GaCr4Se8 (space group F-43m, cubic) by DFT-r2SCAN -> on-site magnetic moment m_Ga 0.03 Bohr magnetons, on-site magnetic moment m_Cr 2.85 Bohr magnetons
Am2TiO4 (space group I4/mmm, tetragonal) by r2SCAN+U -> on-site magnetic moment m_Am 5.93 Bohr magnetons, on-site magnetic moment m_Ti 0.34 Bohr magnetons
Li5VO4F (space group Cc, monoclinic) by r2SCAN+U -> on-site magnetic moment m_V 0.72 Bohr magnetons
Na5CeS4 (space group Immm, orthorhombic) by r2SCAN+rVV10 -> on-site magnetic moment m_Ce 1.00 Bohr magnetons
NaCaCeBr6 (space group P-31c, trigonal) by r2SCAN+U -> on-site magnetic moment m_Ce 1.01 Bohr magnetons
LiSrCuF6 (space group P312, trigonal) by DFT-r2SCAN -> on-site magnetic moment m_Cu 1.23 Bohr magnetons, on-site magnetic moment m_F 0.13 Bohr magnetons
CrTe2F (space group R-3m, rhombohedral) by r2SCAN+rVV10 -> on-site magnetic moment m_Cr 3.12 Bohr magnetons, on-site magnetic moment m_Te -0.08 Bohr magnetons
HfTiAu6 (space group Pmm2, orthorhombic) by DFT-r2SCAN -> on-site magnetic moment m_Ti 0.37 Bohr magnetons
Ba8InGa2 (space group Imm2) by DFT-r2SCAN -> on-site magnetic moment m_In -0.07 Bohr magnetons, on-site magnetic moment m_Ga -0.18 Bohr magnetons
CrMnAs (space group F-43m, cubic) by DFT-r2SCAN -> on-site magnetic moment m_Cr 3.25 Bohr magnetons, on-site magnetic moment m_Mn -3.32 Bohr magnetons, on-site magnetic moment m_As -0.04 Bohr magnetons [observed: CrMnAs (Cu2Sb type, P4/nmm): ordered moment 0.41 μB (for Cr, M(I) site, mainly Cr), ordered moment 3.14 μB (for Mn, M(II) site, mainly Mn)]
Y6RhIn2 (space group P-62m, hexagonal) by DFT-r2SCAN -> on-site magnetic moment m_Rh 0.07 Bohr magnetons, on-site magnetic moment m_In -0.09 Bohr magnetons
Cs2U2PuTe6 (space group C2/m, monoclinic) by r2SCAN+rVV10 -> on-site magnetic moment m_U 2.48 Bohr magnetons, on-site magnetic moment m_Pu 4.97 Bohr magnetons
SrCuTiSe3 (space group Cmcm, orthorhombic) by DFT-r2SCAN -> on-site magnetic moment m_Ti 0.90 Bohr magnetons
BaAgF4 (space group C2/c) by DFT-r2SCAN -> on-site magnetic moment m_Ag 0.55 Bohr magnetons
Rb2CrPu3O12 (space group C2/m, monoclinic) by DFT-r2SCAN -> on-site magnetic moment m_Cr 2.14 Bohr magnetons
L21 Co2VSi by DFT-r2SCAN -> on-site magnetic moment m_Co 1.20 Bohr magnetons, on-site magnetic moment m_V 0.69 Bohr magnetons
K3Cu2RhF9 (space group P-3m1, trigonal) by DFT-r2SCAN -> on-site magnetic moment m_Cu 0.49 Bohr magnetons, on-site magnetic moment m_Rh -0.16 Bohr magnetons
Ce2(SeO3)3 (space group Pnma, orthorhombic) by r2SCAN+U -> on-site magnetic moment m_Ce 0.95 Bohr magnetons
Sr2TcH6 (space group Fm-3m) by DFT-r2SCAN -> on-site magnetic moment m_Tc 0.46 Bohr magnetons
Sr2NiTaO6 (space group Fm-3m, cubic) by r2SCAN+U -> on-site magnetic moment m_Ni 1.25 Bohr magnetons, on-site magnetic moment m_O -0.05 Bohr magnetons
Sc3HfCu2 (space group P4mm) by DFT-r2SCAN -> on-site magnetic moment m_Hf 0.07 Bohr magnetons
Na2LiCeBr6 (space group P21/c, monoclinic) by r2SCAN+U -> on-site magnetic moment m_Ce 1.01 Bohr magnetons
C4H4N2NiO10V4 (space group Cmcm, orthorhombic) by r2SCAN+rVV10 -> on-site magnetic moment m_Ni 1.57 Bohr magnetons, on-site magnetic moment m_V 0.44 Bohr magnetons
Y6Rh2S (space group P21/c, monoclinic) by DFT-r2SCAN -> on-site magnetic moment m_Rh 0.05 Bohr magnetons